DFT results

Q: What does rev-vdW-DF2 give for the elementary step Al(C2H5)3* + ScI3* → Al(C2H5)3I* + ScI2* on Al/Sc-terminated Al3Sc(111)?
A: The transition-state Sc–I bond length for the bond being broken is 5.21 Å, the length of the forming Al-I bond in the transition state is 3.53 Å, the magnitude of the imaginary vibrational wavenumber at the saddle point, slab kept rigid is 24 cm^-1, the net adsorbate charge at the transition state from Bader analysis is -0.73 e and the change in forward activation energy on including zero-point energy is 0.01 eV.